Simulation summary

HgGeSe(100) surface in Pmn2<sub>1</sub>, film thickness 7.8 Å by DFT-HSE06 → electron affinity χ 4.1 eV
Cu2SnS2Se in Cmc21, (110) surface, 11.6 Å film by DFT-PBEsol → electron affinity χ 4.8 eV
KCuTe in P63/mmc, (11-20) surface, 11.0 Å film by DFT (LDA) → electron affinity χ 2.7 eV
K4NaAt5 in R-3m, (11-20) surface, 7.5 Å film by DFT-r2SCAN → electron affinity χ 2.0 eV
In<sub>2</sub>Ga<sub>2</sub>BAs<sub>5</sub>(11-20) surface in R3m, film thickness 8.0 Å by r²SCAN+D3(BJ) → electron affinity χ 4.0 eV
ordered W<sub>0.25</sub>Mo<sub>0.75</sub>SeTe, free-standing 2D crystal by DFT-PBEsol (remark: doubtful) → electron affinity χ 4.1 eV
ordered ZnS<sub>0.2</sub>Se<sub>0.4</sub>Te<sub>0.4</sub>(010) surface in Cm, film thickness 6.1 Å by HISS (remark: doubtful: the step to a band edge, which was taken from another method's bands, may not hold here) → electron affinity χ 3.3 eV
Y<sub>2</sub>Sc<sub>4</sub>Sn<sub>3</sub>O<sub>2</sub>(101) surface in I4/mmm, film thickness 8.5 Å by DFT-PBEsol → electron affinity χ 2.9 eV
Ga<sub>2</sub>BAs<sub>3</sub>(100) surface in I-4m2, film thickness 9.4 Å by MS-PBEl → electron affinity χ 4.5 eV
USbAsO<sub>6</sub> in Cm, free-standing 2D crystal, 2-layer stack by rVV10+U (remark: doubtful) → electron affinity χ 3.6 eV
silicon monosulfide in Cmc2<sub>1</sub>, free-standing 2D crystal, 2-layer stack by rVV10 → electron affinity χ 4.8 eV
ordered In<sub>0.5</sub>Al<sub>0.5</sub>N(010) surface in Pna2<sub>1</sub>, film thickness 10.0 Å by DFT-r2SCAN → electron affinity χ 4.0 eV
Pb<sub>2</sub>Sn<sub>2</sub>HgS<sub>5</sub>(010) surface in Cm, film thickness 6.2 Å by DFT (LDA) → electron affinity χ 4.3 eV
MgCd<sub>2</sub>Se<sub>3</sub>(10-10) surface in P-3m1, film thickness 10.3 Å by DFT (LDA) → electron affinity χ 4.9 eV
NbSe<sub>2</sub>Br<sub>2</sub> in C2/m, free-standing 2D crystal, 2-layer stack by r²SCAN+D3(BJ)-ATM → electron affinity χ 4.2 eV
K<sub>3</sub>BP<sub>2</sub>(110) surface in C2/c, film thickness 18.5 Å by HISS → electron affinity χ 1.2 eV
Sn<sub>3</sub>Te<sub>2</sub>S<sub>4</sub>, free-standing 2D crystal by PBEsol+D3(BJ) → electron affinity χ 5.1 eV
SbAsO3 in P21/c, sheet, 3 layers by HSE06+D3 → electron affinity χ 1.7 eV
ordered Ga<sub>0.4</sub>Al<sub>0.6</sub>As<sub>0.2</sub>Sb<sub>0.8</sub>(010) surface in Cm, film thickness 4.3 Å by r²SCAN+D3(BJ)-ATM → electron affinity χ 3.7 eV
LaY3S6 in P21/m, (010) surface, 4.0 Å film by DFT-r2SCAN → electron affinity χ 3.3 eV
Mg2Cd3S3Se2 in R3m, (11-20) surface, 8.3 Å film by BEEF-vdW → electron affinity χ 4.2 eV
BaCoTe2O8 in C2/m, (100) surface, 12.7 Å film by DFT-r2SCAN → electron affinity χ 5.0 eV
FrRuF<sub>6</sub>(11-20) surface in R-3m, film thickness 4.1 Å by DFT-r2SCAN → electron affinity χ 5.9 eV
Mg2Cd3STe4 in Imm2, (100) surface, 9.0 Å film by HSEsol → electron affinity χ 3.5 eV